Computed values

* TiCo$_2$NiSi$_5$ (Imm2, orthorhombic), Zr replacing Ti (Zr$_{Ti}$), 1 out of 4: GGA-PBEsol electronic density of states near the Fermi level (within about 0.4 eV) 0.390 states/eV per atom
* Cu, neutral interstitial H (H$_{i}$), 27 atoms/cell: GGA-PBE electronic density of states near the Fermi level (within about 0.4 eV) 0.277 states/eV per atom
* CaAl$_2$CGe (P3m1, trigonal): GGA-PBE electronic density of states near the Fermi level (within about 0.4 eV) 0.187 states/eV per atom
* CoNiTe$_2$ (P-3m1, trigonal), Sb replacing Te (Sb$_{Te}$), 8.33% Sb doping: DFT-LDA electronic density of states near the Fermi level (within about 0.4 eV) 0.828 states/eV per atom
* TaMo$_2$N$_3$ (Pmm2, orthorhombic), neutral Mo on the Ta site (Mo$_{Ta}$), 24 atoms/cell: SCAN electronic density of states near the Fermi level (within about 0.4 eV) 0.455 states/eV per atom
* L21 VNi$_2$Sn: AM05 electronic density of states near the Fermi level (within about 0.4 eV) 1.222 states/eV per atom, degree of spin polarisation around E$_F$ 28.17 %, largest single-site spin moment (m$_{max}$) 0.617 Bohr magnetons
* MgCuAl2 (Cmcm), neutral H interstitial, 32-atom cell: r2SCAN+rVV10 electronic density of states near the Fermi level (within about 0.4 eV) 0.240 states/eV per atom
* A15 Mo$_3$Al (Pm-3n, cubic), Ga replacing Al (Ga$_{Al}$), 1 out of 8: GGA-PBEsol electronic density of states near the Fermi level (within about 0.4 eV) 0.431 states/eV per atom
* D8m Mo$_5$Si$_3$, In replacing Si (In$_{Si}$) (next to 8 Mo and 2 Si), 16.7% In doping: DFT-LDA electronic density of states near the Fermi level (within about 0.4 eV) 0.602 states/eV per atom
* Fe$_6$Co$_5$Ni (Pmmm, orthorhombic), Cu replacing Fe (Cu$_{Fe}$) (next to 6 Co and 2 Ni), 8.33% Cu doping: GGA-PBEsol electronic density of states near the Fermi level (within about 0.4 eV) 0.857 states/eV per atom, degree of spin polarisation around E$_F$ -61.43 %, total spin moment m$_s$ of the cell 48.3 Bohr magnetons, largest single-site spin moment (m$_{max}$) 2.730 Bohr magnetons
* SbGaSe$_2$Te (R3m, rhombohedral): PBE+D3 electronic density of states near the Fermi level (within about 0.4 eV) 0.187 states/eV per atom
* HfReS$_2$Se$_2$ (P-6m2, hexagonal), As replacing Se (As$_{Se}$), biaxially strained by +2.4% in the ordered crystal's own (0001) plane, 1 out of 8: rev-vdW-DF2 electronic density of states near the Fermi level (within about 0.4 eV) 0.467 states/eV per atom
* Co$_4$Ni$_3$PtB$_4$ (Amm2, orthorhombic): GGA-PBE (remark: doubtful: the average over energy may be far from the value at the Fermi level itself, and can even change the other way) electronic density of states near the Fermi level (within about 0.4 eV) 0.848 states/eV per atom, degree of spin polarisation around E$_F$ -29.86 %
* MoTe$_2$ (P2$_1$/m, monoclinic): rVV10 electronic density of states near the Fermi level (within about 0.4 eV) 0.392 states/eV per atom
* CuCrSe$_2$ (R3m, rhombohedral): DFT-LDA electronic density of states near the Fermi level (within about 0.4 eV) 0.301 states/eV per atom, degree of spin polarisation around E$_F$ 29.42 %, largest single-site spin moment (m$_{max}$) 2.672 Bohr magnetons
* NiTeSe (P3m1, trigonal): optB88-vdW electronic density of states near the Fermi level (within about 0.4 eV) 0.475 states/eV per atom
* Ta$_4$SeS (P4mm, tetragonal), Br replacing S (Br$_{S}$), 1 out of 4: GGA-PBEsol electronic density of states near the Fermi level (within about 0.4 eV) 0.529 states/eV per atom
* Hf2TiC3 (P-3m1): PW91 electronic density of states near the Fermi level (within about 0.4 eV) 0.153 states/eV per atom
* Sn$_2$S$_2$SeTe (P3m1, trigonal), Ga replacing Sn (Ga$_{Sn}$) (next to 3 S and 3 Te), 25% Ga-doped, at a (0001) biaxial strain of +1% (ordered structure's axes): PBE+D2 electronic density of states near the Fermi level (within about 0.4 eV) 0.253 states/eV per atom
* VMoCoNi$_3$ (C2, monoclinic): WC electronic density of states near the Fermi level (within about 0.4 eV) 0.991 states/eV per atom
* HfZrTiN$_3$ (P3m1, trigonal): GGA-PBE electronic density of states near the Fermi level (within about 0.4 eV) 0.335 states/eV per atom
* PtPdSi2 (Pmc21), under +2.4% of biaxial strain in the (010) plane (on the ordered crystal's own axes): DFT-LDA electronic density of states near the Fermi level (within about 0.4 eV) 0.235 states/eV per atom
* TaMo3S5Te3 (Pm), neutral Ta-on-Te antisite (site 1 of 3), 24-atom cell: DFT-LDA (remark: doubtful: the average over energy may be far from the value at the Fermi level itself, and can even change the other way) electronic density of states near the Fermi level (within about 0.4 eV) 0.334 states/eV per atom
* SnSi7 (Pm): TPSS electronic density of states near the Fermi level (within about 0.4 eV) 0.051 states/eV per atom